First-principles data

lanthanum aluminum gallium oxide (La2AlGaO6) [R-3] | MS2 (remark: doubtful: it includes the strain energy of another functional's geometry) | E_mix (ref. LaGaO3 and LaAlO3, both R-3c) 5.303 meV atom⁻¹